LaPd6P4 (P-6m2) by r2SCAN meta-GGA => nearest neighbours (Pd–P) 2.40 Å, nearest neighbours (La–P) 3.07 Å
rhombohedral Ca2Ir3Si (No. 166) by r2SCAN meta-GGA => nearest neighbours (Ir–Si) 2.53 Å, nearest neighbours (Ca–Ir) 2.93 Å
trigonal Y2Rh3PtIn2 (No. 156) by r2SCAN meta-GGA => nearest neighbours (Rh–In) 2.70 Å, nearest neighbours (Pt–In) 2.74 Å, nearest neighbours (Y–Rh) 2.96 Å, nearest neighbours (Y–Pt) 2.97 Å
rhombohedral LaGa3(BO3)4 (No. 155) by r2SCAN meta-GGA => nearest neighbours (B–O) 1.36 Å, nearest neighbours (Ga–O) 1.92 Å, nearest neighbours (La–O) 2.43 Å
orthorhombic TiZn6Al (No. 65) by r2SCAN meta-GGA => nearest neighbours (Zn–Al) 2.53 Å, nearest neighbours (Zn–Zn) 2.64 Å, nearest neighbours (Ti–Zn) 2.72 Å
cubic La4Pd12Ga (No. 229) by r2SCAN meta-GGA => nearest neighbours (Pd–Ga) 2.48 Å, nearest neighbours (Pd–Pd) 2.82 Å, nearest neighbours (La–Pd) 3.04 Å
monoclinic Ba3Cd2As4 (No. 12) by r2SCAN+rVV10 => nearest neighbours (As–As) 2.48 Å, nearest neighbours (Cd–As) 2.74 Å, nearest neighbours (Ba–As) 3.28 Å
monoclinic Sc2V4Co3C3 (No. 15) by r2SCAN meta-GGA => nearest neighbours (V–C) 1.98 Å, nearest neighbours (Sc–C) 2.30 Å, nearest neighbours (V–Co) 2.53 Å
CrCo3Ni12 (P4/mmm) by r2SCAN meta-GGA => nearest neighbours (Ni–Ni) 2.46 Å, nearest neighbours (Co–Ni) 2.47 Å, nearest neighbours (Cr–Ni) 2.47 Å
trigonal HfTa3Mn8 (No. 156) by r2SCAN meta-GGA => nearest neighbours (Mn–Mn) 2.42 Å, nearest neighbours (Ta–Mn) 2.86 Å, nearest neighbours (Hf–Mn) 2.92 Å
tetragonal PaNpO4 (No. 123) by r2SCAN meta-GGA => nearest neighbours (Pa–O) 2.32 Å, nearest neighbours (Np–O) 2.41 Å
rhombohedral Cr6C3N (No. 146) by r2SCAN meta-GGA => nearest neighbours (Cr–N) 1.95 Å, nearest neighbours (Cr–C) 1.96 Å
Pr6Fe13Sb (I4/mcm) by r2SCAN meta-GGA => nearest neighbours (Fe–Fe) 2.44 Å, nearest neighbours (Pr–Fe) 3.07 Å, nearest neighbours (Pr–Sb) 3.40 Å
tetragonal Zr4InSn (No. 124) by r2SCAN meta-GGA => nearest neighbours (In–In) 2.85 Å, nearest neighbours (Sn–Sn) 2.85 Å, nearest neighbours (Zr–Zr) 2.93 Å
hexagonal YMnCo3B (No. 191) by r2SCAN meta-GGA => nearest neighbours (Co–B) 2.05 Å, nearest neighbours (Mn–Co) 2.51 Å, nearest neighbours (Y–Co) 2.92 Å, nearest neighbours (Y–Mn) 2.94 Å
hexagonal ordered Hf0.5Zr0.5B2 (No. 191) by r2SCAN meta-GGA => nearest neighbours (B–B) 1.82 Å, nearest neighbours (Hf–B) 2.51 Å, nearest neighbours (Zr–B) 2.55 Å